compound & symmetry & method & result \\
\hline
TaMo & Cmmm & PBE & ρ 13.61 g/cm3; mean NN distance 2.759 Å; lattice parameter a 3.233 Å; b-axis lattice constant 4.673 Å; length of lattice vector c 4.473 Å; mean distance between the tantalum site and the 8 closest atoms 2.800 Å \\
Ir₂GaSn & P6̄m2, No. 187 & PBE & ρ 13.00 g/cm3; mean NN distance 2.619 Å; lattice parameter a 3.856 Å; length of lattice vector c 5.685 Å; mean distance between the tin site and the 6 closest atoms 2.688 Å \\
TiSi₄C₅ & R3m, No. 160 & PBE & ρ 3.320 g/cm3; mean NN distance 1.911 Å; lattice parameter a 3.130 Å; length of lattice vector c 38.95 Å; mean distance between the titanium site and the 4 closest atoms 2.013 Å \\
Zr3MoSe4Te4 & P3m1 & rev-vdW-DF2 & ρ 6.287 g/cm3; mean NN distance 2.756 Å; lattice parameter a 3.683 Å; length of lattice vector c 26.89 Å; mean distance between the zirconium site and the 6 closest atoms 2.798 Å \\